When Sc2MnFeIr2Al2 [P-4m2, No. 115] is calculated with PBEsol+SOC, the theoretical band gap is 0.00 eV.